At the r2SCAN + spin-orbit coupling level, D022 tantalum trialuminide (D022 structure) (remark: not checked against measurements) shows a ħ²ω_p² (Drude, E ∥ a) of 2.39 eV² and a cc component of the squared intraband plasma frequency, (ħω_p,cc)² of 1.79 eV².
According to RPBE//rev-vdW-DF2, an atomic Br adlayer on Si-terminated C49-TiSi2(021) (a < c < b) (1.36 nm² cell) (remark: not checked against measurements; at best metastable in rev-vdW-DF2; may be far too high, as forms that rebuild the surface were set aside) has a mean energy of formation per adsorbate from Br2(g) at 11.1 per nm² of -0.76 eV.